Calculated properties

LAK on r2SCAN geometries predicts that an In atom (neighbours O at 2.12, 2.18, 2.20, 2.21 and 2.32 Å; nearest metal Ga at 3.02 Å; 3.52 Å from the defect) at an O vacancy holding one H (charge 0; as H on metal; the missing O was bonded to 2 In and 2 Zn; nearest metals Zn at 1.9 Å, In at 2.0 Å, In at 2.5 Å, Zn at 2.8 Å and In at 3.5 Å) in a-InGaZnO$_{4}$ obtained at a quenching rate of 270 K ps⁻¹ (remark: a learned potential made the glass; this form is never the stable one in HSE06) has a l = 0 component of the spin population in the atom's PAW augmentation sphere of 0.007 electrons, an atomic p spin population (PAW sphere) of 0.026 electrons and a d-projected spin population within the atomic PAW sphere of 0.016 electrons.